DFT results

optB88-vdW//r²SCAN+rVV10 predicts that the reaction HfCp2Cl2 → Hf(C5H5)2Cl* + Cl* (HfCp2Cl2 = dichlorobis(cyclopentadienyl)hafnium) on bare Cu(111) (0.88 nm² cell) (remark: r2SCAN+rVV10 missed its lab check on barriers) has an activation barrier relative to the adsorbed state of 0.60 eV and an apparent activation energy relative to the separated reactants of -0.33 eV.

rev-vdW-DF2 predicts that a fully strained (unrelaxed in-plane) epitaxial Ta layer on Ti(0001) (remark: the same calculation in r2SCAN+rVV10 missed its lab check on wetting; the slab's magnetism may be an artefact) has a wetting energy per atom for monolayer 1 (relative to unstrained bulk metal, negative if wetting is favorable) of 0.33 eV, a ΔE_f (ML 2) per atom vs. unstrained bulk metal of 0.08 eV, an excess surface energy of the monolayer-covered substrate over the bare substrate, bulk-metal reference of 0.72 J/m², a cohesive energy per atom of the first monolayer on the substrate, including film–substrate bonding, vs. free atoms (positive = bound) of 7.92 eV and an overlayer-to-subsurface energy difference per atom, E_sub − E_surf, for the first ML capped by one substrate layer of -0.15 eV.